First-principles data

At the WC level, LiCaHgAl (F-43m) shows an average DOS within approximately ±0.2 eV of the Fermi level of 0.183 states/eV per atom and an average band velocity magnitude at EF of 4.977 10⁵ m/s.
At the r²SCAN level, CrTiCN (P4/mmm, #123) (remark: not the ground state) shows an average DOS within approximately ±0.2 eV of the Fermi level of 0.222 states/eV per atom, an average band velocity magnitude at EF of 3.797 10⁵ m/s, a degree of spin polarisation around EF of 51.03 % and a largest local magnetic moment (spin contribution) of 2.265 μ_B.
At the GGA-PBE level, V2NbTa2C5 (Immm, #71) (uniaxial strain ∥ [010]: -1.2%) shows an average DOS within approximately ±0.2 eV of the Fermi level of 0.464 states/eV per atom, a total energy per atom referenced to zero strain of 3.382 meV/atom and a uniaxial stress σ (positive in tension) of -8.060 GPa.
According to GGA-PBEsol, ScNiO3 (P4mm, #99) (at 4.5 GPa) has an average DOS within approximately ±0.2 eV of the Fermi level of 0.276 states/eV per atom.
According to r²SCAN, ZrTa3Si4 (Pm, #6) (at 2 GPa) has an average DOS within approximately ±0.2 eV of the Fermi level of 0.467 states/eV per atom.
At the GGA-PBE level, IrPt2Te6 (C2/m, #12) shows an average DOS within approximately ±0.2 eV of the Fermi level of 0.232 states/eV per atom.
At the GGA-PBE level, HfTi3Si4 (Pmmm) shows an average DOS within approximately ±0.2 eV of the Fermi level of 0.551 states/eV per atom.
According to GGA-PBEsol, HfTi4C2N3 (R3m, #160) has an average DOS within approximately ±0.2 eV of the Fermi level of 0.283 states/eV per atom.